* ScTe2 [P-3m1]: r2SCAN+rVV10 volumetric mass density 5.50 g/cm3, energy relative to the most stable decomposition products 160 meV atom⁻¹, cohesion energy 4.12 eV/atom, density of states at the Fermi level 0.60 per eV per atom
* Co2LaGe2 [I4/mmm]: DFT (r2SCAN) volumetric mass density 7.70 g/cm3, energy relative to the most stable decomposition products -12 meV atom⁻¹, cohesion energy 4.77 eV/atom, density of states at the Fermi level 0.64 per eV per atom